Simulation summary

| Formula | Space group | System | Method | Remark | Result |
|---|---|---|---|---|---|
| In-Ga-Zn oxide (amorphous, 1:3:6 metal atomic ratio) | - | O atom (bonded to 1 In, 1 Ga and 1 Zn; 3.81 Å from the defect) at an O vacancy (charge 0; the missing O was bonded to 3 In and 1 Zn; nearest metals In at 2.0 Å, Zn at 2.4 Å, In at 2.5 Å, In at 2.5 Å and In at 3.0 Å) | LAK on r2SCAN geometries | such values missed their lab check; a learned potential made the glass; it may ionize in a larger cell | ¹⁷O NMR quadrupolar coupling parameter C_Q 4.14 MHz |
| C | Fd-3m | Co on C's site at the 30° Shockley partial, Burgers vector 1/6⟨112⟩, line along ⟨110⟩, glide plane (111), core structure: glide set, with its core atoms paired along the line, one defect per 10.1 Å of line | HSE06 on r2SCAN geometries | not checked against measurements | charge transition level ε(0/-1) in the bulk, relative to the VBM 3.27 eV; charge transition level ε(-1/-2) in the bulk, relative to the VBM 4.59 eV |
| N_O near the Al₂O₃/Al₀.₂₅Ga₀.₇₅N(0001) interface | - | depth 2.9 Å in a-Al₂O₃ from interface 2 with the N face (0001̄) of Al₀.₂₅Ga₀.₇₅N, site with 3 Al neighbours | TASK | one site in one model; one charge is only metastable; its depth differs with its charge; the same calculation in HSE06 missed its lab check | (+1/0) charge transition level above the VBM of Al₀.₂₅Ga₀.₇₅N -0.46 eV |
| one adsorbed Ag atom on the bare (110) surface of RuO₂ | - | - | r2SCAN+rVV10 | this method missed its lab check on metal adatoms; the slab's magnetism may be an artefact | Ead, free-atom reference (negative for exothermic adsorption) -1.717 eV |
| solid Fe(C13H12O) (C13H12O has SMILES [O-]C(CC[c-]1cccc1)=C1C=CC=C1) | - | molecular crystal, SG P21/c, 4 f.u./primitive cell | r2SCAN+rVV10//rev-vdW-DF2 | the same calculation in rev-vdW-DF2 missed its lab check on differences between like compounds | electronic sublimation energy (no vibrational corrections) 121.4 kJ mol⁻¹; ΔH_sub(298 K) estimated as ΔE_static − 2RT 116.4 kJ mol⁻¹ |
| reaction Ru(dmpd)2* + O* → Ru(CH3C(CH)CHC(CH2)CH3)(dmpd)* + OH* on Ru(10-15) precovered with 5.9 O per nm² | - | 1.69 nm² cell, dmpd: 2,4-dimethylpentadienyl | optB88-vdW//rev-vdW-DF2 | the same calculation in rev-vdW-DF2 missed its lab check on clean surfaces' barriers; the layer rearranges into a higher form than its reference, and a lower one may exist; the search may have missed a lower arrangement of the layer; it binds differently on the clean surface; the clean surface's cell may differ in width | change in transition-state energy from the clean surface, with both energies relative to the gas 2.64 eV |
| [Mo(C₄H₃O₆)(OH)(H₂O)₂](aq) | - | octahedral, triplet, ligand bound by 1 alcohol O and 2 carboxyl O, protonated at alcohol O; ligand, in any protonation state: L-tartrate | B3LYP-D4/C-PCM with no outer waters | - | harmonic wavenumber of the highest-frequency mode 3791 cm-1 |
| Si(100)-(2×1) slab with one OH at the same end of every dimer in a row and one H at the opposite end | - | intact adsorbed Hf(NEtMe)4, coverage = 0.42/nm2 | r2SCAN on r2SCAN+rVV10 geometries | the surface is metastable, as it has a lower form; at best metastable, as a reacted form is lower | vacuum level with the adsorbate relative to that of the adsorbate-free surface -0.19 eV |